Calculated properties

| formula | symmetry | case | functional | remark | result |
|---|---|---|---|---|---|
| MgCl2 (10-14) | - | top Mg atom (originally bonded to 5 Cl) carrying 2 THF, 1.56 nm² surface cell | r2SCAN+rVV10 | a state may be metastable | Bader charge of the Mg atom 1.76 e; total Bader charge of the ligands -0.02 e; outward displacement of the Mg atom 0.98 Å; length of the Mg atom's shortest bond to the surface 2.43 Å; number of the Mg atom's remaining bonds to the surface 3 |
| cubic CaF2 | - | Mg interstitial defect | DFT-r2SCAN | the guest may have taken a host atom's site | Bader charge of the Mg atom (defect charge 0) 0.68 e |
| H-covered (0001) surface of GaN | - | neutral Mg atom on Ga's site, 75% H coverage of the top-layer atoms, lateral cell area 1.05 nm² | r2SCAN+rVV10 | the polar slab has an unscreened field | Bader charge of the Mg atom (in the top atomic layer (a threefold site)) 1.69 e; Bader charge of the Mg atom (in the third atomic layer) 1.69 e; Bader charge of the Mg atom (in the fifth atomic layer) 1.70 e |
| Ta3N5 | Cmcm | substitutional Mg impurity at the Ta site, 8f Wyckoff site, 6 N neighbours, mean distance 2.09 Å | DFT-r2SCAN | this charge state isn't settled | Bader charge of the Mg atom (defect charge +1) 1.73 e; Bader charge of the Mg atom (defect charge 0) 1.73 e; Bader charge of the Mg atom (defect charge -3) 1.73 e |
| Dy2O3 | Ia-3 | Mg interstitial defect | DFT-r2SCAN | this charge state isn't settled | Bader charge of the Mg atom (defect charge +2) 1.71 e; Bader charge of the Mg atom (defect charge -1) 1.73 e |
| alpha-AlF3 | R-3c | substitutional Mg impurity at the Al site | DFT-r2SCAN | - | Bader charge of the Mg atom (defect charge -1) 1.80 e |
| Mg on W's site in free-standing monolayer 2H-WSe2 | - | - | DFT-HSE06 | such sites, shapes and spins missed their lab check | Bader charge of the Mg atom (charge -1) 1.66 e; distance from the Mg atom to its nearest neighbour, Se (charge -2) 2.60 Å; Bader charge of the Mg atom (charge -2) 1.66 e |
| MgF2 (110) | - | top Mg atom (originally bonded to 5 F) carrying 2 CH3 (the surface has 2 F fewer), 1.58 nm² surface cell | r2SCAN+rVV10 | - | Bader charge of the Mg atom 1.77 e; total Bader charge of the ligands -1.62 e; outward displacement of the Mg atom 0.19 Å; length of the Mg atom's shortest bond to the surface 1.99 Å; number of the Mg atom's remaining bonds to the surface 4 |
| zinc blende GeSi | F-43m | substitutional Mg impurity at the Si site | DFT-r2SCAN | - | Bader charge of the Mg atom (defect charge -1) 1.52 e; Bader charge of the Mg atom (defect charge -2) 1.54 e |
| tungstenite (WS2) | P6_3/mmc | Mg interstitial defect | r2SCAN+rVV10 | - | Bader charge of the Mg atom (defect charge +2) 1.70 e; Bader charge of the Mg atom (defect charge +1) 1.66 e; Bader charge of the Mg atom (defect charge 0) 1.63 e |
| B-Ta2O5 | - | substitutional Mg impurity at the Ta site | DFT-r2SCAN | this charge state isn't settled | Bader charge of the Mg atom (defect charge +1) 1.78 e; Bader charge of the Mg atom (defect charge 0) 1.77 e; Bader charge of the Mg atom (defect charge -3) 1.77 e |